{"compound": "CdCl2-type NiCl2", "space_group": "R-3m", "system": "sheet, 2 layers", "method": "LDA", "electron affinity (EA) [eV]": 5.55}
{"compound": "geikielite (TiMgO3)", "system": "(0001)-oriented surface, 18.5 Å thick film", "method": "HSE03", "electron affinity (EA) [eV]": 1.88}
{"compound": "wurtzite ZnSe(11-20) surface", "space_group": "P63mc", "system": "4.0 Å thick film", "method": "PBEsol", "electron affinity (EA) [eV]": 3.26, "experiment": "ZnSe (F-43m): electron affinity = 4.09 eV (300 K)"}
{"compound": "In3AlGa2S3Se3", "space_group": "Cm", "system": "sheet, 3 layers", "method": "PBE0@PBE", "remark": "doubtful: differences from other cells or methods may come from unequal k-meshes, smearings or other settings", "electron affinity (EA) [eV]": 3.74}
{"compound": "MnTiI6", "space_group": "R3", "system": "sheet, 2 layers", "method": "rev-vdW-DF2", "electron affinity (EA) [eV]": 5.35}
{"compound": "α-quartz SiO2(0001) surface", "system": "7.3 Å thick film", "method": "WC", "electron affinity (EA) [eV]": 4.30, "experiment": "SiO2 (amorphous): electron affinity = 0.9 eV (300 K, approximate)"}
{"compound": "MoZnBa2O6(110) surface", "space_group": "Fm-3m", "system": "8.7 Å thick film", "method": "PBE", "electron affinity (EA) [eV]": 3.80}
{"compound": "rock-salt MgO(001) surface", "system": "6.3 Å thick film", "method": "vdW-DF-cx", "electron affinity (EA) [eV]": 1.38, "experiment": "MgO (Fm-3m): electron affinity = 0.85 eV"}
{"compound": "ordered Mg0.5Cd0.25Zn0.25O(110) surface", "space_group": "P4mm", "system": "8.9 Å thick film", "method": "PBE", "electron affinity (EA) [eV]": 3.80}
{"compound": "Ga3P2As(11-20) surface", "space_group": "P3m1", "system": "5.8 Å thick film", "method": "LDA", "electron affinity (EA) [eV]": 5.21}
{"compound": "GeSb2Te4", "space_group": "R3m", "system": "2D sheet, number of layers: 1", "method": "r2SCAN", "remark": "doubtful", "electron affinity (EA) [eV]": 4.12}
{"compound": "Cd2AsCl(11-20) surface", "space_group": "P3m1", "system": "6.6 Å thick film", "method": "PBEsol", "electron affinity (EA) [eV]": 4.33}
{"compound": "SnPbO2", "system": "2D sheet", "method": "BLYP", "remark": "doubtful", "electron affinity (EA) [eV]": 1.20}
{"compound": "Cd2SnO4", "space_group": "Pbam", "system": "(010) surface, 10.0 Å film", "method": "PBEsol", "electron affinity (EA) [eV]": 5.28}
{"compound": "Pt2HfS6", "space_group": "P-31m", "system": "2D sheet, 2L", "method": "r2SCAN+D3(BJ)", "electron affinity (EA) [eV]": 4.79}
{"compound": "Hf3TiS8", "space_group": "P2/m", "system": "sheet, 1 layer", "method": "LDA", "electron affinity (EA) [eV]": 5.73}
{"compound": "Mg2CaSb2(0001) surface", "space_group": "P-3m1", "system": "22.4 Å thick film", "method": "PBEsol", "electron affinity (EA) [eV]": 2.88}
{"compound": "GaAs", "system": "(110) film, about 8 Å thick, with N for the outermost As", "method": "MS2", "electron affinity (EA) [eV]": 5.04}
{"compound": "BN", "space_group": "P-6m2", "system": "sheet, 4 layers", "method": "HSE06@PBE", "remark": "doubtful", "electron affinity (EA) [eV]": 0.99, "experiment": "BN (cubic, F-43m): electron affinity = -0.3 eV"}
{"compound": "ordered ZnS0.5Se0.5(11-20) surface", "space_group": "R3m", "system": "7.8 Å thick film", "method": "PBE", "electron affinity (EA) [eV]": 3.59}
{"compound": "Al2NP(11-20) surface", "space_group": "P3m1", "system": "7.0 Å thick film", "method": "HSE06", "electron affinity (EA) [eV]": 3.41}
{"compound": "AlCl3", "space_group": "C2/m", "system": "2D sheet, 3L", "method": "r2SCAN+rVV10", "electron affinity (EA) [eV]": 2.24}
{"compound": "Bi2Te3", "space_group": "R-3m", "system": "sheet, 1 layer", "method": "LDA", "electron affinity (EA) [eV]": 4.57, "experiment": "Bi2Te3 (R-3m): electron affinity = 5.2 eV"}
{"compound": "wurtzite InN(11-20) surface", "system": "3.6 Å thick film", "method": "PBE", "electron affinity (EA) [eV]": 4.38, "experiment": "InN (P63mc): electron affinity = 5.8 eV (approximate)"}